Computed values

hexagonal gallium mononitride, Ga vacancy defect paired with Si on the Ga site, charge-state-specific ground-state geometry by DD-r²SCAN (remark: the spin is unsure; not checked against measurements) -> transition level above valence band (0/-1) 1.79 eV, pressure coefficient of the transition level's height above the valence band (0/-1) -1 meV/GPa, pressure coefficient of the transition level's depth below the conduction band (0/-1) 39 meV/GPa
wurtzite aluminium nitride (space group No. 186), vanadium on the Al site, M_tot = 2 μ_B at q = 0, M_tot = 3 μ_B at q = -1 by DD-r²SCAN -> transition level above valence band (0/-1) 5.09 eV, transition level below conduction band (0/-1) 1.56 eV
bixbyite dysprosium sesquioxide, Rh on the Dy site, Wyckoff 8a site, 6-fold coordinated by O, mean neighbour distance 2.28 Å by DD-RSH-CAM (remark: less sure for a partly filled d or f shell; a charge may not be stable; the host's gap may be too wide) -> transition level above valence band (-2/-4) 6.67 eV, transition level below conduction band (-2/-4) 0.06 eV
zinc blende gallium monoarsenide (space group No. 216), H interstitial defect paired with N on the As site, M_tot = 0 μ_B at q = +1, M_tot = 1 μ_B at q = 0 by r2SCAN meta-GGA (remark: this method missed its lab check) -> transition level above valence band (+1/0) 0.72 eV, transition level below conduction band (+1/0) 0.23 eV